With r²SCAN+rVV10, we obtain for the band of the rock of CH3 bonded to O (mixed with the bend of OH bonded to Si; 7 modes per cell) at the reacting site before the step O-H* + O-Hf(OMe)3* → (O)2Hf(OMe)2* + MeOH (earlier: Hf(OMe)4 monomer binds at O-H and loses OMe as MeOH) on amorphous SiO2 surface model (OH coverage = 4.1 nm⁻²) (1.5 nm² cell) (remark: not checked against measurements; one small patch, and a learned potential made the glass) an I_IR per cell (E ⊥ surface) of 190 km/mol.